Q: What does SCAN give for Li2MnV3O8 (space group P63mc) (shear strain of +1.5% between the [1-100] and [0001] directions)?
A: The theoretical E_gap is 0.2 eV.

Task: estimate the DFT-r2SCAN result for ferruccite (NaBF4) (space group Cmcm) (remark: doubtful).
Answer: direction-averaged hole mass mh (harmonic mean) 6.040 m₀